Computed values

Task: estimate the r2SCAN+rVV10 result for Bi2CuAlS5 [Pnma].
Answer: formation energy per atom -0.66 eV per atom

Task: estimate the r2SCANh result for Cr2MnScTe6 [P-31m].
Answer: V/N 26.9 Å³/atom